Computed values

formula; space group; system; method; remark; result
α-quartz silica; P3221, #154; P incorporated on the O sublattice, q = +1, point group C1; PBEsol at r2SCAN's lattice; the ground state's spin is unsure; mean distance from P to 2 Si neighbours (for the defect's P) 2.222 Å
interstitial O in the near-interface region of the Al2O3/Ga-terminated GaAs(001) system; -; 2.4 Å into the GaAs from interface 2, the lower cation-terminated (001) face of GaAs against Al2O3, bonded to 1 As + 1 Ga at charge 0, bonded to 4 Ga at charge -2; hybrid DFT (HSE06); "one site in one model; one charge is only metastable; its depth differs with its charge; this method missed its lab check; includes rebonding"; mass-weighted displacement ΔQ between the charge states (0/-2) 23.8 amu^½ Å
dimerized Ge(100) slab (2×1 reconstruction, one terminal H per dimer atom); -; "band of the skeletal bend at N bonded to two C and Hf (mixed with the skeletal bend at Hf bonded to Ge and three N; torsion of CH3 bonded to N; one mode per cell) at the reacting site after the step Ge-H* + Hf(NMe2)4 → Ge-Hf(NMe2)3* + HNMe2, 1.3 nm² supercell"; r2SCAN+rVV10; "not checked against measurements; the product may have lower forms"; infrared intensity (per cell, field normal to the surface) 3.3 km/mol
a regular Si atom (as a self-trapping site) near the interface of HfO2/SiO2 on Si(110); -; 0.9 Å into the amorphous SiO2 from interface 2, the first interface of SiO2 with HfO2, at a site bonded to 4 O, Fermi level at the VBM of Si; hybrid DFT (HSE06); "one site in one model; not checked against measurements"; formation energy from the neutral site as built (charge 0) 0.00 eV
reactant complex of the gas-phase protolysis MoH2(EtCp)2 + HCl → MoH2(EtCp)Cl + EtCpH; -; "singlet; EtCpH: 1-ethylcyclopentadiene"; ωB97X-D3(BJ); -; "Mo-C distance (bond that the reaction breaks) 2.23 Å; Mo-C Mayer bond order (bond that the reaction breaks) 2.41; H-Cl distance (bond that the reaction breaks) 1.32 Å; H-Cl Mayer bond order (bond that the reaction breaks) 0.86; Mo-Cl distance (bond that the reaction forms) 3.91 Å; Mo-Cl Mayer bond order (bond that the reaction forms) 0.04"
fluorite calcium fluoride; -; Re incorporated on the Ca sublattice; DFT (r2SCAN); -; "Bader charge of the Re atom (defect charge +4) 3.30 e; Bader charge of the Re atom (defect charge +3) 2.96 e; Bader charge of the Re atom (defect charge +2) 2.51 e; Bader charge of the Re atom (defect charge +1) 1.99 e; Bader charge of the Re atom (defect charge 0) 1.41 e; Bader charge of the Re atom (defect charge -1) 0.80 e"
transfer of a N(CH3)2 ligand from adsorbed Mo((CH3)3CN)2(N(CH3)2)2 to the Mo(110) surface, giving Mo((CH3)3CN)2(N(CH3)2)* + N(CH3)2*, with 24.0 B atoms per nm² already adsorbed; -; 1.75 nm² surface supercell; harmonic transition-state theory on optB88-vdW//rev-vdW-DF2; "the same calculation in rev-vdW-DF2 missed its lab check on clean surfaces' barriers; the search may have missed a lower arrangement of the layer; may be too fast, as any rise to the separated fragments isn't counted"; "log10 of the forward rate constant in s⁻¹ (200 °C) 9.7; log10 of the forward rate constant in s⁻¹ (300 °C) 10.3; log10 of the forward rate constant in s⁻¹ (400 °C) 10.7"
gaseous ZrCl3(hmds); -; name: (bis(trimethylsilyl)amido)trichlorozirconium; G0W0@ωB97X-D3(BJ)//ωB97X-D3(BJ); not checked against measurements; "binding energy of occupied level 7 (counted from the highest, with levels of like energy grouped) 11.9 eV; binding energy of occupied level 8 (counted from the highest, with levels of like energy grouped) 12.3 eV; binding energy of occupied level 9 (counted from the highest, with levels of like energy grouped) 12.5 eV; binding energy of occupied level 10 (counted from the highest, with levels of like energy grouped) 12.7 eV; binding energy of occupied level 11 (counted from the highest, with levels of like energy grouped) 12.9 eV; binding energy of occupied level 12 (counted from the highest, with levels of like energy grouped) 13.7 eV"